2L-MgCl$_2$ (antiparallel, AbC AcB → AbC BaC sliding), sites lettered from the bottom, anions in capitals by r2SCAN+rVV10 (remark: not checked against measurements) -> shear domain-wall energy per unit length in the FK model 0.424 eV/nm, E$_{DW}$ (tensile wall, FK model) 0.685 eV/nm, width of a tensile stacking boundary according to the Frenkel-Kontorova model 5.97 nm
α-In$_2$Se$_3$-structured Al$_2$Se$_3$ bilayer, back to back with the fourfold sides outermost, AbBcA BaCcB → AbBcA CbAaC sliding, sites lettered from the bottom, anions in capitals by LDA (remark: not checked against measurements) -> shear domain-wall energy per unit length in the FK model 0.729 eV/nm, E$_{DW}$ (tensile wall, FK model) 1.239 eV/nm, width of a tensile stacking boundary according to the Frenkel-Kontorova model 7.89 nm